Calculated properties

r2SCAN+rVV10 with HSE06 band edges run on tetragonal CoPt(101) on orthorhombic KO(110) (remark: this method failed a lab check: a barrier's change between two metals on one substrate) finished: n-SBH = 2.28 eV, p-SBH = 1.96 eV
r2SCAN meta-GGA run on RhSi/Si(111) Schottky junction, with interfacial Be finished: energy per unit interface area = 0.91 J/m2
a dielectric-dependent hybrid + spin-orbit coupling run on CaHfO3/CaTi0.25Hf0.75O3, strained to CaHfO3 (001) (remark: this method failed a lab check: barrier for electrons) finished: CBO (CaTi0.25Hf0.75O3 − CaHfO3) = -1.515 eV
HSE06 + spin-orbit coupling run on InP0.9375As0.0625/In0.875Al0.125As0.125P0.875, strained to InP (001) finished: CBO (In0.875Al0.125As0.125P0.875 − InP0.9375As0.0625) = 0.135 eV, VBO (InP0.9375As0.0625 − In0.875Al0.125As0.125P0.875) = 0.015 eV, computed band gap of InP0.9375As0.0625 = 1.309 eV, computed band gap of In0.875Al0.125As0.125P0.875 = 1.460 eV